Calculated properties

C20H26CdN4O12S2 (No. 2)
functional: r²SCAN+rVV10
nearest neighbours (H–O): 0.97 Å
nearest neighbours (N–H): 1.06 Å
nearest neighbours (H–C): 1.08 Å
nearest neighbours (N–C): 1.34 Å
nearest neighbours (C–C): 1.38 Å
nearest neighbours (O–S): 1.48 Å

SrCoGa (No. 12)
functional: r2SCAN meta-GGA
nearest neighbours (Co–Ga): 2.37 Å
nearest neighbours (Co–Co): 2.39 Å
nearest neighbours (Sr–Co): 2.94 Å

NiPt2Cu (No. 123)
functional: r2SCAN meta-GGA
nearest neighbours (Ni–Pt): 2.63 Å
nearest neighbours (Pt–Cu): 2.63 Å

U2H2BrCl3 (No. 156)
functional: r²SCAN+rVV10
nearest neighbours (U–H): 2.27 Å
nearest neighbours (U–Cl): 2.88 Å
nearest neighbours (H–Br): 3.00 Å

La3Mg2Ga4 (No. 12)
functional: r2SCAN meta-GGA
nearest neighbours (Ga–Ga): 2.62 Å
nearest neighbours (Mg–Ga): 2.71 Å
nearest neighbours (La–Ga): 3.11 Å

HfZr2Ni3Al3 (No. 38)
functional: r2SCAN meta-GGA
nearest neighbours (Ni–Al): 2.42 Å
nearest neighbours (Hf–Ni): 2.69 Å
nearest neighbours (Zr–Ni): 2.71 Å

Y3Ir2Si3 (No. 63)
functional: r2SCAN meta-GGA
nearest neighbours (Ir–Si): 2.42 Å
nearest neighbours (Y–Si): 2.90 Å

Cs2Yb2BiAs (No. 99)
functional: r²SCAN+rVV10
nearest neighbours (Yb–As): 2.95 Å
nearest neighbours (Yb–Bi): 3.18 Å
nearest neighbours (Cs–Bi): 3.83 Å
nearest neighbours (Cs–As): 3.90 Å

C30H22N4O8 (P-1)
functional: r²SCAN+rVV10
nearest neighbours (H–O): 1.05 Å
nearest neighbours (C–H): 1.08 Å
nearest neighbours (H–N): 1.10 Å
nearest neighbours (C–O): 1.22 Å
nearest neighbours (C–N): 1.33 Å
nearest neighbours (C–C): 1.38 Å

ZrNi6Si4 (No. 187)
functional: r2SCAN meta-GGA
nearest neighbours (Ni–Si): 2.24 Å
nearest neighbours (Zr–Si): 2.83 Å

Na4Cu2S3 (No. 88)
functional: r2SCAN meta-GGA
nearest neighbours (Cu–S): 2.13 Å
nearest neighbours (Na–S): 2.72 Å

AlTe (No. 42)
functional: r²SCAN+rVV10
nearest neighbours (Al–Al): 2.56 Å
nearest neighbours (Al–Te): 2.67 Å